First-principles data

| Crystal | Symmetry | Case | Theory | Remark | Result | expt. |
|---|---|---|---|---|---|---|
| ordered Zr0.6Ti0.4N | C2/m | under biaxial strain of -4.5% in the (100) plane | SevenNet-0 (machine-learned potential) | - | energy relative to the unstrained cell 85.24 meV/atom; mean in-plane stress, positive in tension -29.08 GPa | - |
| Sc3TiN4 | Pm-3m | - | WC | without LO-TO splitting | highest zone-center phonon frequency 568 cm⁻¹ | - |
| NiAuSn8 | C222 | - | DFT-PBEsol | - | density 8.518 g/cm³; mean distance to the nearest neighbour 2.713 Å; mean distance from the Ni site to its 8 nearest neighbours 2.697 Å | - |
| ScBN2 | P-62m | - | rev-vdW-DF2 | - | volume 11 Å³ per atom | - |
| molybdenum tin sulfide (MoSn3S8) | R-3m | - | HSEsol | not the ground state | largest spin moment on one atom 1.288 μB | - |
| barium titanium zirconium oxide (Ba3Ti2ZrO9) | Cmmm | under biaxial strain of -0.8% in the (001) plane | optB88-vdW | - | computed smallest direct gap 2.211 eV | - |
| HgZn3S2Te2 | P3m1 | -1% biaxial strain in the (0001) plane | PET-MAD-S 1.6 (machine-learned potential) | - | energy relative to the unstrained cell 1.701 meV/atom; mean in-plane stress, positive in tension -1.077 GPa | - |
| dhcp copper | - | - | DFT-PBE | - | density of states within about 0.2 eV of the Fermi level 0.318 states/eV per atom; shear modulus (Hill average) 47.91 GPa; Young's modulus (Hill average) 129.2 GPa; elastic constant C11 216.6 GPa; elastic constant C12 129.0 GPa; elastic constant C13 86.47 GPa | Cu (Fm-3m): Young's modulus 120 GPa (293 K, soft); Cu (fcc, Fm-3m): shear modulus 44 GPa |
| TiMo | Cmmm | - | DFT-PBE | - | formation energy -0.1 eV per atom | - |
| tin cobalt tantalum oxide (Sn2CoTaO6) | Fm-3m | - | DFT-PBEsol | - | density 8.206 g/cm³; mean distance to the nearest neighbour 2.069 Å; lattice constant a 7.742 Å; mean distance from the Co site to its 6 nearest neighbours 1.890 Å | - |
| PbBrI | P3m1 | - | r2SCANh | - | computed band gap 3.3 eV | - |
| barium cobalt vanadium oxide (Ba2CoVO6) | Pmm2 | - | DFT-PBEsol | - | formation energy -2.3 eV per atom | - |
| TaWGe2Si2 | Cm | - | PET-OMAD-S (machine-learned potential) | - | formation energy -0.3 eV per atom | - |
| lithium orthoantimonate | I4/mmm | - | DFT-PBEsol | - | lowest optical phonon at the zone centre (negative if imaginary) -135.9 cm⁻¹; mean electronic relative permittivity 4.092; long-wavelength refractive index (mean over directions) 2.023; birefringence (extraordinary less ordinary index) -0.037 | - |
| NaBiH6 | R-3 | -0.75% biaxial strain in the (0001) plane | MACE-MPA-0 (machine-learned potential) | - | volume 14 Å³ per atom | - |
| lithium metaniobate | P4mm | - | DFT-PBE | - | computed smallest direct gap 2.700 eV | LiNbO3 (R3c): smallest direct gap 4.0 eV (single crystal, 298 K, direct transition) |
| niobium monophosphide | P6_3/mmc | - | PET-OMAD-S (machine-learned potential) | doubtful: it relaxed to a cell whose proportions differ from the given one's by over 8% | elastic constant C44 76.86 GPa; Poisson's ratio (Hill average) 0.376; longitudinal speed of sound in a polycrystal 5.875 km/s; transverse speed of sound in a polycrystal 2.621 km/s; elastic Debye temperature 350.8 K | - |
| Cu-Co-Ni compound Cu2Co3Ni3 | P4mm | - | EAM (force field) | - | volume 11 Å³ per atom | - |
| Fe-Pt-Ni compound FePtNi2 | R-3m | - | PET-OMat-S (machine-learned potential) | - | elastic constant C44 66.96 GPa; Poisson's ratio (Hill average) 0.321; longitudinal speed of sound in a polycrystal 5.019 km/s; transverse speed of sound in a polycrystal 2.578 km/s; elastic Debye temperature 370.1 K | - |
| macedonite (lead(II) titanate) | - | under biaxial strain of +1% in the (001) plane | DFT-PBE | - | hole mass (harmonic mean over directions) 0.460 m_e | - |
| In6Se5S | - | 2D sheet | DFT-PBE | doubtful | ionization potential 6.0 eV | - |
| ordered Al0.5Ga0.5As | P3m1 | - | RPBE | without LO-TO splitting | highest zone-center phonon frequency 337 cm⁻¹ | - |
| K2TlIn | F-43m | -1.6% uniaxial strain along [110] | DFT-PBE | - | volume 34 Å³ per atom | - |
| Zr2CN | P3m1 | - | r2SCAN+rVV10 | - | density of states within about 0.4 eV of the Fermi level 0.238 states/eV per atom | - |